DFT results

At the r2SCAN + T-matrix and Boltzmann transport level, an As(C) center in β-silicon carbide (+1 charge state, 1 × 10²⁰ defects per cm³, excluding phonon scattering by free carriers) (remark: this method missed its lab check on dopants that give free carriers; the defect's scattering is probably a little low) shows an avg. phonon-defect relaxation rate 1/τ_def (f = 2 THz) of 0.45 ns⁻¹, an avg. phonon-defect relaxation rate 1/τ_def (f = 3 THz) of 3.4 ns⁻¹, an avg. phonon-defect relaxation rate 1/τ_def (f = 4 THz) of 23 ns⁻¹, an avg. phonon-defect relaxation rate 1/τ_def (f = 6 THz) of 320 ns⁻¹, an avg. phonon-defect relaxation rate 1/τ_def (f = 8 THz) of 100 ns⁻¹ and an avg. phonon-defect relaxation rate 1/τ_def (f = 12 THz) of 84 ns⁻¹.